DFT results

Calculations on the surface reaction AlH(CH3)2Cl_ads → AlH(CH3)Cl_ads + CH3_ads at the Al/Ir-terminated (110) surface of IrAl with harmonic transition-state theory on rev-vdW-DF2 (remark: this method missed its lab check on barriers; a bond is so stretched that an adsorbate may be little more than its pieces; the barrier may be far too high, as the path may not begin at the reactant's lowest pose; no saddle, as the path falls straight to the products) yield a log10(k1/s⁻¹), forward step, T = 200 °C of 11.5, a log10(k1/s⁻¹), forward step, T = 300 °C of 11.8, a log10(k1/s⁻¹), forward step, T = 400 °C of 12.0 and a log10 of the backward rate constant in site⁻¹ s⁻¹ at 300 °C and unit coverages of 7.2. With transition-state theory on rev-vdW-DF2 with r2SCAN+rVV10's prefactor, we obtain for Au_1 on clean TiN(100) (remark: the same calculation in r2SCAN+rVV10 missed its lab check on barriers; the program warned about an electronic state; only a scale, as the barrier is under 3 kT) a jump rate per path along the easiest diffusion direction at 25 °C of 9.6e+10 s⁻¹, a jump rate per path along the easiest diffusion direction at 100 °C of 1.3e+11 s⁻¹, a jump rate per path along the easiest diffusion direction at 250 °C of 1.9e+11 s⁻¹ and a jump rate per path along the easiest diffusion direction at 400 °C of 2.3e+11 s⁻¹. With r2SCAN-D4//ωB97X-D3(BJ), we obtain for the gas-phase reaction Hf(N(CH3)2)3Cp + SiH3OH → Hf(N(CH3)2)2(OSiH3)Cp + HN(CH3)2 (second reactant: a molecular model of a lone silanol, in its smallest model; surface modeled: silica) (remark: not checked against measurements) a ΔH_rxn at 298 K of -96.0 kJ/mol. With DFT (PBEsol), we obtain for antipolar orthorhombic (Pbca) ZrO2 with Si on 12.5% of the cation sites, with the dopants filling adjacent cation planes in turn, normal to the polar phase's a axis (stress-free, Zr28Si4O64 cell) (remark: not checked against measurements) an E − E_Pca2_1 of 48.9 meV per formula unit. Calculations on an O atom (bonded to 2 Ga and 1 Zn; 3.93 Å from the defect) at interstitial H (charge -1; as a hydroxyl; nearest metals Ga at 2.4 Å, Zn at 2.6 Å, Zn at 2.8 Å, In at 2.9 Å and Ga at 3.0 Å) in In-Ga-Zn oxide (amorphous, 4:2:3 metal atomic ratio) with r2SCAN meta-GGA (remark: not checked against measurements; a learned potential made the glass; metals trap two of the electrons, and in HSE06 such forms are almost never as stable as charge +1; without the cell's charged background, about 0.2 eV higher per unit of positive charge; with the core hole its sign may differ) yield an initial-state oxygen 1s core-electron binding energy minus its mean value in the film without defects of -0.19 eV and an O 1s BE shift (initial state only, same atom, defective minus pristine) of -0.07 eV. Calculations on the (B(Si) + C(Si)) complex in α-quartz SiO2 (most stable configuration of each charge state) with DD-r2SCAN (remark: the pair may not be bound; not checked against measurements) yield a lowest principal value of the force dipole tensor at defect charge q = -1, Fermi level at the top of the valence band (positive when it dilates the crystal) of -13.2 eV, an elastic dipole P_mid (intermediate eigenvalue, positive for outward expansion of the crystal), charge -1, EF = VBM of -12.5 eV and a largest principal value of the elastic dipole tensor in charge state -1 with the Fermi level at the VBM (positive for lattice expansion) of -6.6 eV. Calculations on an In atom (with a share of the trapped electrons; neighbours O at 2.04, 2.19, 2.32 and 2.40 Å; nearest metal In at 2.90 Å; 5.04 Å from the defect) at an O vacancy holding one H (charge -1; as H on metal; the missing O was bonded to 3 In; nearest metals In at 2.0 Å, In at 2.2 Å, In at 2.3 Å, Ga at 3.2 Å and Zn at 3.6 Å) in InGaZnO4 (amorphous, low density, 4.75 g/cm³) with r2SCAN meta-GGA (remark: not checked against measurements; a learned potential made the glass; it may ionize in a larger cell; metals trap two of the electrons, and in HSE06 such forms are almost never as stable as charge +1; without the cell's charged background, about 0.2 eV higher per unit of positive charge; with the core hole its sign may differ) yield an initial-state indium 1s core-electron binding energy minus its mean value in the film without defects of -0.26 eV and an In 1s BE shift (initial state only, same atom, defective minus pristine) of 0.06 eV. Calculations on the reaction CHNH2* → CHNH* + H* on Rh(111) with RPBE//rev-vdW-DF2 (remark: not checked against measurements) yield an energy of reaction with all species adsorbed separately of 0.01 eV. With r2SCAN+rVV10, we obtain for one Mn atom on free-standing nanoporous graphene with a H-terminated one-ring pore (6 C atoms removed, 6 rim atoms each bonded to one H) (transition-state structure for through-plane migration across the sheet) a deformation energy of the sheet of 3.15 eV. With r2SCAN+rVV10, we obtain for benzotriazole adsorbed on bare θ-TaN(0001), ending in Ta (coverage 1.12 per nm², intact) (remark: the surface is metastable, as it has a lower form) a surface deformation energy of 0.50 eV, a ΔE_def of the adsorbate of 5.55 eV, an adsorbate-surface interaction energy E_int at the adsorbed geometry of -11.62 eV and a non-local van der Waals contribution to the adsorption energy of -0.95 eV. With B3LYP-D4/C-PCM with no outer waters, we obtain for MoOF5(OH)³⁻ (aq) (pentagonal bipyramidal, doublet) a highest vibrational wavenumber in the harmonic approximation of 3737 cm-1. Calculations on the reaction [C4H9O3P]H* + MoO2Cl2 → [C4H9O3P]MoO2Cl* + HCl at a full inhibitor layer of butylphosphonic acid (bound by BuPO3H2 + OH* → PC4H10O3* + H2O; 3.4 per nm²), less one molecule per cell, on Mo native oxide, modeled as a-MoO3 with 4.1 OH/nm² (1.46 nm² supercell, gas pressure 10 Pa) with transition-state theory on rev-vdW-DF2//r2SCAN+rVV10 (remark: not checked against measurements; a structure isn't fully relaxed; from a constrained structure, not a true saddle; one patch of a glass that a learned potential made; the reference layer relaxed to a lower form; with estimated vibrations) yield a common logarithm of the net per-site reaction rate in s⁻¹ at 250 °C, competition from other reactions ignored of -2.7, a common logarithm of the net per-site reaction rate in s⁻¹ at 400 °C, competition from other reactions ignored of -2.4 and a common logarithm of the net per-site reaction rate in s⁻¹ at 550 °C, competition from other reactions ignored of -2.1. Calculations on wurtzite AlN with Be on 16.7% of the cation sites and Ti on 16.7% of the cation sites (stress-free, one quasi-random Al32Be8Ti8N48 cell) with DFT-LDA yield an ε11^S (static, ⊥ c) of 10.53 and a static dielectric constant parallel to c at constant strain, ε∥^S of 14.78. Calculations on Hg11K3 in Immm, no. 71 (r2SCAN-relaxed structure, a < b < c) with DFT (PBEsol) yield a G/A (ballistic) across (111) of 0.277 ×10¹⁵ S/m². With transition-state theory on r2SCAN-D4//PBE0-D3(BJ), we obtain for the gas-phase reaction TiCp(NMe2)3 + NH3 → TiCp(NH2)(NMe2)2 + HNMe2 (remark: not checked against measurements; the barrier from the reactants' complex may be much higher) a log10 of the effective first-order rate constant in s⁻¹ for 100 Pa of coreactant at 200 °C of -5.9, a log10 of the effective first-order rate constant in s⁻¹ for 100 Pa of coreactant at 300 °C of -4.6 and a log10 of the effective first-order rate constant in s⁻¹ for 100 Pa of coreactant at 400 °C of -3.7. With r2SCAN meta-GGA, we obtain for F at an interstitial site in amorphous In-Ga oxide (In:Ga = 1:2 at. ratio) (charge state -1, fluoride ion, F–Ga bond lengths 2.01 and 2.05 Å) (remark: a learned potential made the glass) a wavenumber of the highest harmonic normal mode of the defect in a frozen host of 373 cm-1 and a Bader charge of that F of -0.81 e.